First-principles data

Task: estimate the vdW-DF2 result for the (010) surface of cadmium zinc telluride (Cd$_2$ZnTe$_3$) (space group Cc, #9) (thickness t = 6.7 Å) (remark: doubtful: it includes the strain energy of another functional's geometry).
Answer: specific surface energy 0.3 J/m2

Task: estimate the HSE result for the (001) surface of hafnium cobalt silicide (HfCoSi$_2$) (space group Cmcm, #63) (thickness t = 13.6 Å).
Answer: WF 4.5 eV

Task: estimate the r²SCAN result for the Zr-Pd-Au compound ZrPd$_2$Au (space group I4/mmm, #139).
Answer: average DOS within approximately ±0.4 eV of the Fermi level 0.326 states/eV per atom

Task: estimate the HSE result for the Dy-Hg compound DyHg (space group Pm$\bar{3}$m, #221).
Answer: average DOS within approximately ±0.2 eV of the Fermi level 3.200 states/eV per atom, near-E$_F$ spin polarization -82.90 % and highest spin magnetic moment among all atomic sites 4.851 Bohr magnetons

Q: What does OFR2 give for lead tin selenide (PbSn$_4$Se$_5$) (space group C2/m, #12) (remark: doubtful: it includes the strain energy of another functional's geometry)?
A: The E$_f$ is -0.5 eV atom⁻¹.

Task: estimate the r2SCAN+D3(BJ)-ATM result for a Sb$_\text{Si}$ center in Mg$_2$SnSiN$_4$ (space group I$\bar{4}$, #82) (doped at 1 in 4, biaxially strained by -1.5% in the (001) plane) (remark: doubtful: it includes the strain energy of another functional's geometry).
Answer: substitutional energy 5.7 eV

Q: What does r2SCAN+SOC give for a Va$_\text{Cu}$[0] center in Au-Cu compound Au$_2$Cu$_3$ (space group R$\bar{3}$m, #166) (Cu-rich environment, 35 atoms per supercell) (remark: doubtful: it includes the strain energy of another functional's geometry)?
A: The defect formation energy is 0.5 eV.

Q: What does HSE give for the (100) surface of SrPdAuSn2 (space group P4/nmm) (4.7 Å film) (remark: doubtful)?
A: The average DOS within approximately ±0.2 eV of the Fermi level is 0.556 states/eV per atom.

Q: What does r²SCAN give for SrRu$_2$GeP (space group I4mm, #107)?
A: The average DOS within approximately ±0.4 eV of the Fermi level is 0.429 states/eV per atom.

Task: estimate the SOGGA result for manganese nickel silicide (Mn$_2$Ni$_3$Si) (space group P6$_3$/mmc, #194).
Answer: average DOS within approximately ±0.4 eV of the Fermi level 0.705 states/eV per atom, near-E$_F$ spin polarization -23.93 % and highest spin magnetic moment among all atomic sites 3.419 Bohr magnetons

Q: What does r²SCAN give for the (001) surface of Ti-Mo compound TiMo$_6$ (space group Fmmm, #69) (thickness t = 15.4 Å)?
A: The average DOS within approximately ±0.2 eV of the Fermi level is 0.753 states/eV per atom.

Task: estimate the MS-PBEl result for Nb2WRh3Al6 (space group Cmmm).
Answer: E$_f$ -0.7 eV atom⁻¹

Q: What does GGA-PBEsol give for the (11$\bar{2}$0) surface of Ca-Y-Pt-In compound CaYPt$_4$In$_2$ (space group P$\bar{6}$m2, #187) (thickness t = 11.3 Å)?
A: The specific surface energy is 1.2 J/m2.

Q: What does GGA-PBEsol give for an O$_\text{N}$ center (site 3 of 3) in B$_3$N$_2$P (space group C222, #21) (1/8 substitution)?
A: The substitutional energy is -0.3 eV.

Q: What does GGA-PBEsol give for the (001) surface of cesium mercury gallium selenide (CsHg$_2$GaSe$_4$) (space group I222, #23) (thickness t = 4.6 Å)?
A: The E$_{vac}$ − E$_{VBM}$ is 5.5 eV.

Q: What does r²SCAN give for the (110) surface of V-Ni compound V$_3$Ni$_2$ (space group I4/mmm, #139) (thickness t = 5.3 Å)?
A: The WF is 4.3 eV.